Computed values

crystal  space group  theory  maximum sphere-projected spin moment [μB]
TiNbPt6  No. 123  r2SCAN  0.36
Pb2MnI6  P-31m  r2SCAN+U+rVV10  4.65
Y12MgCo5  No. 71  r2SCAN  1.50
V4Al5  No. 12  r2SCAN  1.61